Calculated properties

r²SCAN run on trigonal C3 Ge1 Pb4 (P3m1, No. 156) finished: density of states within about 0.2 eV of the Fermi level = 0.217 states/eV per atom
GGA-PBEsol run on (010)-oriented monoclinic C1 Ge7 surface (Cm, No. 8), slab thickness = 9.5 Å finished: surface energy = 0.9 J/m2
r²SCAN run on monoclinic N6 Nb3 Ta2 Zr1 (Pm, No. 6) finished: density of states within about 0.4 eV of the Fermi level = 0.270 states/eV per atom
vdW-DF-C09 run on (111)-oriented face-centered cubic Rh surface, slab thickness = 6.6 Å finished: surface energy = 2.8 J/m2